First-principles data

We ran r2SCAN on a (10-10)-oriented γ-Ba₄Ta₂O₉ surface in P6₃/m, No. 176 (terminated by 2 Ba (out of Ba₂Ta₂) over 2 O, O, O, 2 Ta (out of Ba₂Ta₂) and 2 O) and found that its occupied surface-state level above the bulk VBM is 0.42 eV and its tensile surface stress τ averaged over in-plane directions is 0.8 N/m.
When a (121)-oriented orthorhombic GdScO₃ surface (terminated by O over 2 O, O and O) is calculated with r2SCAN, the occupied surface-state level above the bulk VBM is 0.41 eV and the tensile surface stress τ averaged over in-plane directions is 0.8 N/m.
We ran r2SCAN on a (201)-oriented La₅O₂NS₄ surface in C2/m, No. 12 (terminated by S over N) and found that its occupied surface-state level above the bulk VBM is 0.11 eV and its tensile surface stress τ averaged over in-plane directions is 1.2 N/m.
When a (001)-oriented AlN surface in P4₂/mnm, No. 136 (terminated by AlN over AlN) is calculated with r2SCAN, the occupied surface-state level above the bulk VBM is 0.59 eV, the depth of empty surface states below the conduction band minimum is 1.08 eV and the tensile surface stress τ averaged over in-plane directions is -0.4 N/m.
We ran r2SCAN on the (011) surface of Ho2Zn(SO4)2(TeO3)2 in P-1 (ending in O over half a plane of S2O2, O, O and Ho) (remark: 4f levels left out) and found that its occupied surface-state level above the bulk VBM is 0.82 eV and its tensile surface stress τ averaged over in-plane directions is 0.7 N/m.
We ran r2SCAN+rVV10 on a (110)-oriented C₁₂H₁₆CaK₂N₁₂O₁₆ surface in C2/m, No. 12 (terminated by 2 H over 2 O) and found that its occupied surface-state level above the bulk VBM is 0.28 eV and its tensile surface stress τ averaged over in-plane directions is 0.2 N/m.
We ran r2SCAN on a (100)-oriented SrMgF₄ surface in Cmc2₁, No. 36 (terminated by SrMgF₄ over SrMgF₄) and found that its occupied surface-state level above the bulk VBM is 0.37 eV and its tensile surface stress τ averaged over in-plane directions is 0.6 N/m.
We ran r2SCAN on the (101) surface of alpha-TeO2 in P41212 (ending in Te over O) and found that its occupied surface-state level above the bulk VBM is 0.17 eV, its depth of empty surface states below the conduction band minimum is 0.18 eV and its tensile surface stress τ averaged over in-plane directions is 0.6 N/m.
We ran r2SCAN on a (001)-oriented CaMgGe₂O₆ surface in C2/c, No. 15 (terminated by O over O, O and Ge) and found that its occupied surface-state level above the bulk VBM is 0.15 eV, its depth of empty surface states below the conduction band minimum is 0.21 eV and its tensile surface stress τ averaged over in-plane directions is 1.9 N/m.
When a (101)-oriented Sr₂ZnO₃ surface in Pnma, No. 62 (terminated by Sr over 2 O and Sr) is calculated with r2SCAN, the occupied surface-state level above the bulk VBM is 0.29 eV, the depth of empty surface states below the conduction band minimum is 1.67 eV and the tensile surface stress τ averaged over in-plane directions is -0.4 N/m.
When a (110)-oriented B1 CsF surface (terminated by a half-occupied layer of CsF over CsF) is calculated with r2SCAN, the occupied surface-state level above the bulk VBM is 0.12 eV and the tensile surface stress τ averaged over in-plane directions is 0.2 N/m.
We ran r2SCAN+U on a (011)-oriented MnNbF₆ surface in P-1, No. 2 (terminated by a half-occupied layer of F over 2 F and MnNb) and found that its occupied surface-state level above the bulk VBM is 0.29 eV and its tensile surface stress τ averaged over in-plane directions is 0.1 N/m.
We ran r2SCAN+U on a (110)-oriented beta-CrAsO₄ surface (terminated by O (out of 3 O) over 2 O (out of 3 O) and O) and found that its occupied surface-state level above the bulk VBM is 0.13 eV, its depth of empty surface states below the conduction band minimum is 0.41 eV and its tensile surface stress τ averaged over in-plane directions is 2.1 N/m.
We ran r2SCAN+rVV10 on the (100) surface of Ca2SnS4 in Pnma (ending in Ca over 2 S) and found that its occupied surface-state level above the bulk VBM is 0.52 eV and its tensile surface stress τ averaged over in-plane directions is -1.4 N/m.
When a (001)-oriented CoPSe surface in Pbca, No. 61 (terminated by Se over Co) is calculated with r2SCAN, the occupied surface-state level above the bulk VBM is 0.19 eV, the depth of empty surface states below the conduction band minimum is 0.15 eV and the tensile surface stress τ averaged over in-plane directions is 0.3 N/m.
We ran r2SCAN+U on the (01-12) surface of Ba3Mn2O8 in R-3m (ending in O over Ba) and found that its occupied surface-state level above the bulk VBM is 0.40 eV, its depth of empty surface states below the conduction band minimum is 0.15 eV and its tensile surface stress τ averaged over in-plane directions is 1.0 N/m.